{"compound": "Mg2TeSe", "space_group": "Cm, monoclinic", "method": "r2SCAN+rVV10", "electron m* at 7° relative to the a–b plane normal [m0]": 0.21, "electron mass 7° off the a-axis [m0]": 0.22, "electron effective mass along [010] [m0]": 0.22}
{"compound": "Cs3VO(CO3)(O2)2", "space_group": "Cm", "method": "r2SCAN", "electron effective mass along [010] [m0]": 7.6, "electron mass 13° off the a-axis [m0]": 10, "electron m* at 13° relative to the a–b plane normal [m0]": 12}
{"compound": "Sr6Si2O", "space_group": "P21/c, monoclinic", "method": "r2SCAN", "electron mass 3° off the a-axis [m0]": 0.77, "electron effective mass along [010] [m0]": 1.1, "electron m* at 3° relative to the a–b plane normal [m0]": 3.1}
{"compound": "K6LiFe24S26Cl", "space_group": "Pmm2, orthorhombic", "method": "r2SCAN", "electron effective mass along [010] [m0]": 4.8, "me* along a [m0]": 6.2}
{"compound": "Nb3SeBr7", "space_group": "P3m1, trigonal", "method": "r2SCAN+rVV10", "ab-plane effective electron mass [m0]": 8.7, "electron effective mass along the c axis [m0]": 1.3}
{"compound": "K4ZnAs2", "space_group": "R-3m, rhombohedral", "method": "r2SCAN+rVV10", "ab-plane effective electron mass [m0]": 0.29, "electron effective mass along the c axis [m0]": 0.24}
{"compound": "PdClF2", "space_group": "P1, triclinic", "method": "r2SCAN", "electron effective mass at 5° from [011] [m0]": 1.4, "electron mass in a direction 8° away from the perpendicular to the b–c plane [m0]": 6.2, "electron effective mass at 8° from [01−1] [m0]": 28}
{"compound": "CsNaGeF6", "space_group": "Pbcm", "method": "r2SCAN", "electron effective mass along the c axis [m0]": 0.58, "me* along a [m0]": 0.61, "electron effective mass along [010] [m0]": 0.63}